With PBEsol, we obtain for Ca2H3Br (P-3m1) (-0.8% uniaxial strain along [0001]) an energy relative to the unstrained structure of 0.239 meV per atom and a σ (uniaxial, tension positive) of -0.666 GPa.